| compound | case | theory | remark | center of gravity of the zirconium d level in the conduction band referenced to the valence band maximum [eV] | E_min − E_VBM for the Zr d level in the conduction band [eV] | upper edge of the Zr d level in the conduction band relative to the VBM [eV] | Zr d-level occupancy (level in the CB) [%] | Zr weight (Zr d level in CB) [%] |
|---|---|---|---|---|---|---|---|---|
| zirconium-doped In₂O₃ (Ia-3) with [Zr_In] = 1.9×10²¹ cm⁻³ (6.25% of that sublattice) | periodic array of neutral dopants, site beside 6 O, at the undoped r2SCAN lattice, site symmetry 2, no spin-orbit coupling | LAK on r2SCAN geometries | not checked against measurements; another form is close in energy, and other methods may prefer it | 5.51 | 4.72 | 6.04 | 0.0 | 52 |